First-principles data

| crystal | space group | case | method | remark | change in the rigid work of separation per In atom (from the pure crystal's) [eV] | peak traction (in rigid separation, estimated at r2SCAN's peak opening) [GPa] | relative change in the peak traction (from the pure crystal's, estimated at r2SCAN's peak opening) [%] |
|---|---|---|---|---|---|---|---|
| Ir | Fm-3m | (111) cleavage through a layer of substitutional In on Ir sites, 3.91 In atoms/nm² (1 per 4 primitive surface cells), charge-neutral supercell, cleaved between atomic layers 2.22 Å apart | PBEsol on rescaled r2SCAN geometries | not checked against measurements | -0.95 | 38.8 | -13.3 |